MoS4Ta, 2D form by PBEsol => lattice constant a 3.232 Å, lattice constant b 5.607 Å, mean distance to the nearest neighbour 2.414 Å, height between the outermost atoms 3.113 Å
Ag3Ru7 in P-6m2, #187 by SevenNet-0 (machine-learned potential) (remark: without LO-TO splitting) => highest zone-center phonon 250 cm⁻¹
LiLa2RuO6 in P21/c, -0.75% biaxial strain in the (010) plane by PBE+rVV10L => magnetic moment 0.30 μB per atom
CNb2Si in R-3m, #166 by PBEsol => density of states within about 0.2 eV of the Fermi level 0.673 states/eV per atom, mean Fermi velocity 4.916 10⁵ m/s
InF3 in Pm-3m by LDA (remark: doubtful) => lowest optical phonon at the zone centre (negative if imaginary) 125.4 cm⁻¹
GeO8SiSn2 in Pm, #6, +1% (001) biaxial strain by PBE => longest distance from Si to its first shell of neighbours 1.939 Å, strain normal to the (001) plane -1.114 %
cohenite (CFe3), under uniaxial strain of -1% in the [001] direction by LDA => magnetic moment 1.46 μB per atom; vs observed: unstrained CFe3 (cementite, Pnma): saturation moment per atom 1.2 μB (291 K, average per Fe atom at 18 C)
HfO9Pb3Ti2 in Cmmm, #65, under 6 GPa pressure by BLYP => volume 13.2 Å³ per atom
t-O2Zr by PBEsol => formation energy -3.53 eV per atom; vs observed: O2Zr (phase not stated): formation enthalpy -260 kcal/mol
InNbO4 in P2/c, #13 by TPSS => calculated smallest direct gap 3.470 eV
AsIn2Li4Sb in P4/mmm, #123 by LAK (remark: doubtful) => density of states within about 0.2 eV of the Fermi level 0.211 states/eV per atom
GaInO3 in Cm, #8, under uniaxial strain of +3% in the [001] direction by LDA (remark: doubtful) => hole mass (harmonic mean over directions) 1.931 m_e
MoN2W in P-3m1, #164, under uniaxial strain of -4.5% in the [1-100] direction by PBE => density of states within about 0.2 eV of the Fermi level 0.468 states/eV per atom, mean Fermi velocity 7.003 10⁵ m/s, energy relative to the unstrained cell 34.57 meV/atom, uniaxial stress, positive in tension -24.19 GPa
Ge5Si3Sn2 in Cm, #8 by PET-OMAD-S (machine-learned potential) (remark: without LO-TO splitting) => highest zone-center phonon 442 cm⁻¹
Ge2O8SiSn in P-1, #2 by rigid-ion Morse (force field) => volume 9.7 Å³ per atom
CoNiAl2 in P4/mmm, +3% biaxial strain in the (001) plane by LDA (remark: doubtful: the smearing may have much effect on the result) => spin polarisation near the Fermi level 5.29 %, largest spin moment on one atom 0.148 μB
monoclinic CoGe in C2/m, +2.4% biaxial strain in the (001) plane by LDA (remark: doubtful) => energy relative to the unstrained cell 15.10 meV/atom
Ca2O6PbSn in P4/mmm, #123 by TPSS (remark: doubtful) => density of states within about 0.2 eV of the Fermi level 0.014 states/eV per atom
MgO4Zn3 in Cc, #9 by PET-OMat-S (machine-learned potential) => volume 12.4 Å³ per atom
GaIn in R-3m, #166 by PBEsol => energy relative to the C2/m structure -2.51 meV/atom
GeSi3O8 in Cmmm, +3% biaxial strain in the (001) plane, other dimensions held by HSE06@PBE => calculated band gap 5.28 eV
In2Al5 in R-3m, +2.4% uniaxial strain along [11-20] by PET-OMAD-S (machine-learned potential) => volume 19.1 Å³ per atom
NbSb2Ta in Cm, #8 by PW91 => calculated band gap 0.00 eV
Ba2HgMnS4 in P4/mmm, #123, non-spin-polarized by r2SCAN+rVV10 (remark: doubtful: it includes the strain energy of another functional's geometry) => energy relative to the ferromagnetic start 2679 meV per Mn atom
Mo5W in P4/mmm, #123, under uniaxial strain of -1.6% in the [001] direction by r2SCAN => density of states within about 0.2 eV of the Fermi level 0.490 states/eV per atom
Mn2NZn2 in Cmmm, #65 by PET-OMat-S (machine-learned potential) (remark: doubtful: it relaxed to a cell whose proportions differ from the given one's by over 8%) => volume 12.9 Å³ per atom
matlockite-type BrFSr in P4/nmm, #129 by PBE+D3(BJ) => calculated band gap 4.99 eV
BiCuOTe in P4/nmm, #129, +0.5% (001) biaxial strain by MS2 (remark: doubtful) => density of states within about 0.2 eV of the Fermi level 0.071 states/eV per atom
GeSSe, 2D form by PBEsol (remark: doubtful) => ionization energy 5.60 eV
GeSc2Se2Te2 in I-4m2, +1.6% biaxial strain in the (001) plane by r2SCAN => volume 27.4 Å³ per atom
2H-Se2W by rev-vdW-DF2 => shear modulus (Hill average) 36.61 GPa, Young's modulus (Hill average) 87.65 GPa, elastic constant C11 191.6 GPa, elastic constant C12 38.32 GPa, elastic constant C13 9.28 GPa; vs observed: Se2W (P63/mmc): Young's modulus 258.6 GPa (monolayer)
SbTeTh in P4/nmm, #129, +1% (100) biaxial strain by SevenNet-0 (machine-learned potential) => energy relative to the unstrained cell 1.142 meV/atom, mean in-plane stress, positive in tension 0.617 GPa